Calculated properties

According to DD-PBE0 on HSE06 geometries, Y on Al's site next to Zr on Al's site in alpha-Al2O3 (space group R-3c) (charge 0, spin 1/2, about C3 symmetry, nucleus: Al with 6 O at 1.84 to 2.01 Å, 3.52 Å from the atom with the most spin, mean of 3 alike) has an e²qQ/h of ²⁷Al of -4.59 MHz and an integrated spin magnetization in the atom's Voronoi volume of 0.001 electrons.
According to PBEsol on HSE06 geometries, the (Si_{Ge} + V_{Ge}) complex in rutile germanium dioxide (charge -3, spin 1/2, about C1 symmetry, nucleus: Si with 6 O at 1.76 to 1.81 Å, part of the defect, 1.8 Å from the atom with the most spin) has an integrated spin magnetization in the atom's Voronoi volume of -0.007 electrons.
According to r²SCAN+rVV10, a Rh adatom on Pd(111) (remark: this method missed its lab check on metal adatoms; the slab's magnetism may be an artefact) has an adatom adsorption energy E_ads (gas-phase atom as zero, negative if bound) of -3.737 eV.
At the ωB97M-V/SMD//B3LYP-D4 with no outer waters level, aqueous [YBr(H2O)7]²⁺ (square antiprismatic, singlet) shows an Y–Br Wiberg bond index of 0.57, a smallest Wiberg bond order among the Y–OH2 bonds of 0.30 and a WBI_max(Y–OH₂) of 0.32.